Computed values

- Hg6S2SeTe3 (P3m1): PET-OMat-S (machine-learned potential) formation energy -0.12 eV/atom
- Bi1 C1 Zr6 (R-3): r²SCAN formation energy -0.40 eV/atom